Computed values

We ran HSE06 on a random alloy of Cu2HgGe0.267Sn0.733S4 (space group I-42m) and found that its calculated bandgap is 0.79 eV. When the (010) facet of K2PdS8O26 (space group P-1) (O-terminated, with O and O beneath) is calculated with r2SCAN, the isotropic surface stress f (tensile positive) is 0.0 N/m. We ran r2SCAN+rVV10 with HSE06 band edges on Cd vacancy in wurtzite CdS (space group P63mc) and found that its ZPL position for electron capture by a center of charge -1 is 1.13 eV, its relaxation energy for electron capture in charge state -1 is 0.47 eV, its average phonon energy for electron capture in charge state -1 is 17 meV, its lower-bound Huang-Rhys factor for capture of an electron by the defect with charge -1 is 27.0, its classical energy barrier to non-radiative electron capture by the defect in charge state -1 is 0.23 eV and its PL peak position for radiative electron capture by the -1 charge state is 0.66 eV. We ran r2SCAN on the (100) facet of intermetallic YRuGa3 (space group Pm-3m) (terminated by 4 Ga, with YRu2 beneath) and found that its vacuum work function is 3.92 eV. We ran r2SCAN on the (111) surface of FeGe2 (space group Fm-3m) (ending in Ge over Fe) and found that its out-of-plane displacement of outer germanium atoms (positive away from the slab centre) is -0.04 Å. When N on Al's site in InAlN2 (space group Pmc21) is calculated with HSE06, the transition level ε(0/2−) measured from the VBM is 2.41 eV and the transition level ε(0/2−) measured down from the CBM is 0.09 eV. When a neutral aluminum vacancy in Bi2Al4O9 (bismuth aluminum oxide) (space group Pbam) (site 4e at 0 0 0.26, Al-rich) is calculated with r2SCAN, the energy of formation with atoms fixed at their unrelaxed positions is 14.21 eV and the change in net magnetic moment is 1 Bohr magnetons. When a small electron polaron in SrGa2O4 (strontium gallium oxide) (space group P2_1/c) is calculated with r2SCAN (remark: no self-trapped carrier was found), the polaron stabilization energy is 0.00 eV.